First-principles data

formula  space group  system  experimental value  method  remark  result
Ca4CoHf5Ti5TaO28  P1  -  -  HSE  -  calculated direct gap E_g^dir 4.20 eV; calculated E_g^SOC 4.17 eV
TlVTeO6  Cc  temperature: 300  -  Boltzmann equation in the hybrid HSE06  -  HSE06 lattice thermal conductivity κ_lat at 300 K, averaged over x, y and z 1.73 W/(m K); lowest directional lattice thermal conductivity at 300 K from the Boltzmann transport equation with HSE06 1.50 W/(m K); lattice thermal conductivity anisotropy ratio κ_max/κ_min at 300 K (BTE, HSE06) 1.25; mode-averaged phonon linewidth normalized by frequency at 300 K with the HSE06 hybrid functional 6.7 %; κ_C/(κ_P + κ_C) at 300 K (phonon BTE, HSE06) 37.45 %
Cd4Sb3As  P21  temperature: 600, bands: hse06, carriers: holes, doping: 19  -  perturbation theory (r2SCAN)  -  electronic contribution to the dielectric constant as entered in AMSET 20.2
Zr2Ge  I4/mcm  -  -  GGA-PBEsol  -  electrical resistivity at 300 K 20.1 uOhm cm
wurtzite GaAs  -  wavelength: 850, thickness: 600, diameter: 5, bias: 1.2, gap: HSE06, bands: hse06  -  a photodiode's simulation (drift-diffusion, with HSE06's gap and carriers and r2SCAN's spectrum)  -  photodiode 3 dB bandwidth 90.04 GHz; QE (λ = 850 nm) 60 %; bandwidth × quantum efficiency 54.30 GHz; saturation photocurrent per unit area 33971.1 A/cm²
ScInO3  R3c  (10-14)-oriented surface  -  r²SCAN  -  E_surf 1.59 J/m²
TiSnF6  Cc  -  -  r²SCAN  -  total magnetic moment per atom 0.00 μB/atom
CaYTa2O3N3  R3  (0001)-oriented surface  -  r²SCAN  -  E_surf 1.68 J/m²
Ra6TmAc(BO3)6  R-3  -  -  r²SCAN  4f moments left out  total magnetic moment per atom 0.00 μB/atom
Cs4ZnGa2SnTe8  Cc  -  -  r²SCAN  -  shear elastic modulus 8 GPa; E 21 GPa
LaBiFe2O6  R3  -  -  r2SCAN+U, with HSE06's ε∞  -  total (electronic + ionic) dielectric constant 48.7
GeBr2  P21/m  -  -  r2SCAN+rVV10  -  calculated bandgap energy 1.20 eV
Tl4OsO5  I4  -  -  HSE06 with spin-orbit coupling  -  offset of the smallest direct gap above the band gap from the HSE06 hybrid functional with spin-orbit interaction 0.10 eV; valley splitting at the valence band maximum (HSE06) 108 meV; Rashba contribution to the spin texture at the conduction band edge (HSE06) 43 %
CaAu2  Imma  (112)-oriented surface  -  GGA-PBEsol  -  E_surf 0.88 J/m²
Li12MgZn12In4Ge16  I-43m  -  -  GGA-PBEsol  -  shear elastic modulus 19 GPa; E 52 GPa
Fe5CoB2  Pmn21  (120) surface  -  r²SCAN  -  work function Φ 3.78 eV
LiMgGa10O16  C2221  compare: mixture  -  LDA  -  V_0 (LDA) 9.91 A^3/atom; LDA-calculated formation enthalpy ΔH_f at 0 K -2.238 eV/atom
Ta2Re4B3  Ima2  (100) surface  -  r2SCAN+rVV10  -  E_surf 3.21 J/m²
Ta3Al2  Cmmm  compare: mixture  -  RPBE against the same mixture relaxed again  -  ΔE_RPBE vs. competing-phase mixture 29 meV atom⁻¹
OsTe2  P-31m  temperature: 300  -  Boltzmann equation in PET-MAD, on a structure that the potential relaxed and DFT didn't  -  relative weight of the Wigner coherence term in κ_lat at 300 K (BTE with an ML interatomic potential) 1.34 %; Γ_4ph/Γ_total of heat-carrying modes (300 K, BTE, ML potential) 4.1 %; phonon mean-free-path at a normalised accumulated thermal conductivity of 0.5 at 300 K (Peierls–Boltzmann equation, ML interatomic potential) 55.1 nm; lattice thermal conductivity κ_a at 300 K (Boltzmann transport, ML potential) 6.77 W/(m K); lattice thermal conductivity κ_b at 300 K from BTE calculations with an ML potential 6.77 W/(m K); lattice thermal conductivity along the c axis at 300 K (BTE, MLIP) 9.16 W/(m K)
HgSn2Se3  C2/c  -  -  HSE  -  calculated bandgap energy 0.84 eV
Mo2B  I4/m  -  -  r²SCAN  -  total magnetic moment per atom 0.00 μB/atom
SnO  Pmn21  -  SnO (P4/nmm): refractive index = 2.78 (at 589 nm)  HSE06, on the structure from r2SCAN+rVV10, of the electrons alone, at long wavelengths  -  birefringence at the HSE06 level 0.355; refractive index n (HSE06) 2.474
Heusler ScPd2Al  -  spin-orbit: if heavy  -  r2SCAN with the coupling to phonons  -  r2SCAN electronic specific heat coefficient γ, including any spin-orbit correction 6.64 mJ/(mol K²)
HfTeS  P2/m  temperature: 600, bands: hse06  -  Boltzmann transport at a constant relaxation time (r2SCAN's bands fitted to HSE06's, with spin-orbit coupling)  -  Seebeck coefficient S at 600 K and zero doping 52 μV K⁻¹
BiNbO2(SeO3)2  Aem2  -  -  r2SCAN+rVV10  -  mass per unit volume 5.92 g/cc; energy above the lowest-energy combination of other phases 8 meV atom⁻¹; atomization energy per atom 4.72 eV/atom
AgIn2AsS2  Cmc21  -  -  r²SCAN  -  shear elastic modulus 19 GPa; E 51 GPa
TaW  Pm-3m  -  -  r²SCAN  -  shear elastic modulus 71 GPa; E 196 GPa
Lu2YN3  Immm  temperature: 300, grain: 50  -  Boltzmann equation in PET-MAD, on a structure that the potential relaxed and DFT didn't  -  mean LTC in 50 nm grains at 300 K from Boltzmann transport calculations using a machine-learned force field 7.90 W/(m K)
MnTiO3  R3c  -  -  r2SCAN+U  -  shear elastic modulus 76 GPa; E 198 GPa
PtTe4  C2/m  -  -  r2SCAN+rVV10  -  second-highest principal plasma energy divided by the highest 0.89; total solar absorptance of a smooth, flat surface 18 %; visible light transmission (VLT) at 10 nm film thickness 20 %; −Re(ε)/Im(ε) at a wavelength of 532 nm 1.63; reflectance R at λ = 532 nm 81 %; ΔR between polarizations at 532 nm 9 points
Sc3TeSe  P63mc  -  -  r²SCAN  -  signed spin polarisation of the current (majority +, minority −) 0.00 %; lowest plasma frequency ω_p along any direction 1.08 eV; plasma frequency maximized over polarization directions 1.77 eV; ρλ 41.8 10⁻¹⁶ Ω m²; best-axis ρλ product 31.2 10⁻¹⁶ Ω m²; ρ × λ (worst-case axis) 130.7 10⁻¹⁶ Ω m²